| formula | symmetry | system | functional | net spin on the atom (in its Voronoi cell) [electrons] | net p spin on the atom (in its PAW sphere) [electrons] | net d spin on the atom (in its PAW sphere) [electrons] |
|---|---|---|---|---|---|---|
| 4H-SiC | P63mc | Se on C's site, 4H polytype, charge +1, spin 1/2, on the hexagonal site of C, about Cs symmetry, nucleus: Si with 4 C at 1.88 to 1.90 Å, 2.68 Å from the atom with the most spin | HSE | 0.057 | 0.003 | 0.013 |